Q: What does r2SCAN give for LiBeN in P21/c (T/K = 300)?
A: The median speed (heat carriers along the best direction) is 5.0 km/s and the median lifetime (heat carriers along the best direction) is 3.9 ps.

Task: estimate the r2SCAN result for Y4GeO8 in Pnma.
Answer: electron Frohlich coupling 2.13, electron polaron binding 138 meV, electron polaron mass 0.81 m_e, hole Frohlich coupling 5.81 and mean longitudinal polar phonon 63 meV

Task: estimate the r2SCAN result for lithium oxalate (Li2C2O4) in P21/c.
Answer: isochoric specific heat at 298 K 1.20 J/(g K)

Q: What does r2SCAN+SOC give for electrons in BaSr3Bi4O12 in P1 (remark: The undoped crystal's own electrons and holes change the coefficient by 10 μV/K or more up to 10¹⁸ per cm³ at 600 K and up to 10¹⁹ at 900 K, and the second set's often at heavier doping and lower temperature too. Those values hang on the gap, and on giving electrons and holes the same relaxation time. r2SCAN usually makes a gap too narrow. HSE06 gives these bands a gap of 0.96 eV)?
A: The highest power factor over relaxation time (300 K) is 6.1 ×10¹⁰ W/(m K² s), the highest power factor over relaxation time (600 K) is 21 ×10¹⁰ W/(m K² s) and the highest power factor over relaxation time (900 K) is 40 ×10¹⁰ W/(m K² s).

Q: What does r2SCAN+SOC give for beta-gallium selenide?
A: The undoped Seebeck coefficient with scattering by density of states (900 K) is 301 μV/K.

Q: What does r2SCAN+SOC give for ordered Ge0.3125Si0.6875 in P1 (remark: The undoped crystal's own electrons and holes change the coefficient by 10 μV/K or more up to 10¹⁹ per cm³ at 900 K, and the second set's often at heavier doping and lower temperature too. Those values hang on the gap, and on giving electrons and holes the same relaxation time. r2SCAN usually makes a gap too narrow. HSE06 gives these bands a gap of 1.03 eV)?
A: The undoped conductivity over relaxation time (best conducting, 600 K) is 0.011 ×10¹⁸ per Ω m s, the undoped conductivity over relaxation time (best conducting, 900 K) is 0.21 ×10¹⁸ per Ω m s, the undoped conductivity over relaxation time (second, 600 K) is 0.010 ×10¹⁸ per Ω m s, the undoped conductivity over relaxation time (second, 900 K) is 0.20 ×10¹⁸ per Ω m s, the undoped conductivity over relaxation time (third, 600 K) is 0.010 ×10¹⁸ per Ω m s and the undoped conductivity over relaxation time (third, 900 K) is 0.19 ×10¹⁸ per Ω m s.

Q: What does PBEsol+SOC give for BaAuSn3 in I4mm?
A: The phonon energy below which half of the resistivity at 77 K lies is 7.6 meV.

Task: estimate the r2SCAN+SOC result for mobile electrons in TiP2S6 in Fdd2 (remark: The undoped crystal's own electrons and holes change the coefficient by 10 μV/K or more up to 10¹⁸ per cm³ at 900 K, and the second set's often at heavier doping and lower temperature too. Those values hang on the gap, and on giving electrons and holes the same relaxation time. r2SCAN usually makes a gap too narrow. HSE06 gives these bands a gap of 2.37 eV).
Answer: Seebeck coefficient at 300 K (doping 1e+18 per cm³) -705 μV/K, Seebeck coefficient at 300 K (doping 1e+19 per cm³) -507 μV/K, Seebeck coefficient at 300 K (doping 1e+20 per cm³) -310 μV/K and Seebeck coefficient at 300 K (doping 1e+21 per cm³) -123 μV/K